First-principles data

Compound	Symmetry	Theory	Thermal pressure coefficient at room temperature (PBEsol) [MPa/K]
SrHf(BO3)2	R-3	PBEsol	1.50
KRh2GeP	Pnma	PBEsol	1.82